Calculated properties

When the 193Ir Mössbauer spectrum of La6RhIr2 [C2/c] is calculated with r2SCAN meta-GGA, the quadrupole splitting (Ir) is -0.91 mm/s, the field gradient Vzz (Ir) is -5.83 ×10²¹ V/m² and the field gradient's asymmetry (Ir) is 0.29.